Compound & Space group & Case & Method & Result \\
\hline
ZrTeHI & R3m & - & LDA & hole eff. mass (directional harmonic avg.) 0.601 m₀ \\
CdZnTe2 & P-4m2 & +3% uniaxial strain along [110], other dimensions held & r²SCAN & hole eff. mass (directional harmonic avg.) 0.217 m₀; median of the energy distribution of optical transitions 4.528 eV; strain energy 4.746 meV per atom; stress along the uniaxial loading direction (positive for tension) 1.724 GPa \\